Simulation summary

crystal & symmetry & system & method & remark & net p spin on the atom (in its PAW sphere) [electrons] \\
\hline
wurtzite ZnO & P63mc & Cu on Zn's site next to a vacancy of Zn, charge -2, spin 1/2, about Cs symmetry, nucleus: O with 1 Cu at 1.82 Å and 2 Zn at 1.88 Å, 1.82 Å from the atom with the most spin & HSE & - & 0.093 \\
wurtzite GaN & P63mc & F on N's site, charge +1, spin 1/2, about Cs symmetry, nucleus: N with 4 Ga at 1.91 to 1.97 Å, 3.77 Å from the atom with the most spin, mean of 2 alike & HSE & this charge is never the stable one & 0.009 \\